We ran r2SCAN+rVV10 on Fm-3m Ir(111) on Im-3m Nb(100), fit 4 and found that its work of interfacial separation is 5.44 J m⁻², its closest atomic contact across the interface is 2.51 angstrom and its work function difference (Ir minus Nb) is 1.97 eV. We ran r2SCAN+rVV10 on a GaP (110) (F-43m)/Y6WO12 (01-12) (R-3) stack and found that its work of interfacial separation is 1.27 J m⁻², its closest atomic contact across the interface is 1.88 angstrom and its dipole-induced potential shift at the interface is 2.38 eV. When a FeF2 (101) (P42/mnm)/CoF2 (101) (P42/mnm) stack is calculated with r2SCAN+rVV10, the work of interfacial separation is 1.55 J m⁻², the closest atomic contact across the interface is 2.06 angstrom and the dipole-induced potential shift at the interface is -0.158 eV. When Ni3N (0001) (P6322) on top of BP (110) (F-43m) is calculated with r2SCAN+rVV10 with HSE06 band edges (remark: this method failed a lab check: a barrier's change between two metals on one substrate), the φ_Bn is 1.32 eV and the φ_Bp is 0.634 eV. When R-3m Sb(0001) on Fm-3m HgF2(111), fit 3 is calculated with r2SCAN+rVV10 with HSE06 band edges (remark: this method failed a lab check: a barrier's change between two metals on one substrate), the φ_Bn is -0.266 eV and the φ_Bp is 2.75 eV. We ran r2SCAN+rVV10 on a LiCl (100) (Fm-3m)/Na2Te (111) (Fm-3m) stack and found that its work of interfacial separation is 0.227 J m⁻², its closest atomic contact across the interface is 2.69 angstrom and its dipole-induced potential shift at the interface is 0.284 eV. We ran r2SCAN+rVV10 on a Rb2SnCl6 (110) (Fm-3m)/Lu2Ti2O7 (110) (Fd-3m) stack and found that its work of interfacial separation is 0.552 J m⁻², its closest atomic contact across the interface is 2.82 angstrom and its dipole-induced potential shift at the interface is 0.333 eV. When the junction between InGaN (25% In) and InGaN (12.5% In), coherently strained to (10−10)-oriented GaN is calculated with HSE06 + SOC (remark: this method failed a lab check: barrier for holes), the barrier height for holes going from In0.25Ga0.75N to In0.125Ga0.875N is 0.0539 eV. When TiO2(B) in C2/m, monoclinic (partner: Cu(001)) is calculated with r²SCAN, the r²SCAN adhesion energy per unit area on copper (001) is 0.43 J m⁻², the wetting ratio W_ad/2γ with Cu(001) (r²SCAN) is 0.12 and the γ_int with Cu(001) (r2SCAN) is 1.94 J m⁻². When Si/Ge0.90625Sn0.09375 on Si0.9375Sn0.0625(001) is calculated with HSE06 + SOC, the barrier height for electrons going from Si to Ge0.90625Sn0.09375 is 0.515 eV, the barrier height for holes going from Si to Ge0.90625Sn0.09375 is -1.11 eV, the computed band gap E_g of Si is 0.918 eV and the computed band gap E_g of Ge0.90625Sn0.09375 is 0.328 eV. We ran r2SCAN+rVV10 on a ZnS (111)A (F-43m)/AgScSe2 (10-10) (P-3m1) stack and found that its work of interfacial separation is 1.13 J m⁻², its closest atomic contact across the interface is 2.39 angstrom and its dipole-induced potential shift at the interface is -0.996 eV. We ran r2SCAN+rVV10 on a MgBr2 (0001) (P-3m1)/MoS2 (0001) (P63/mmc) stack and found that its work of interfacial separation is 0.240 J m⁻², its closest atomic contact across the interface is 3.56 angstrom and its dipole-induced potential shift at the interface is -0.0904 eV.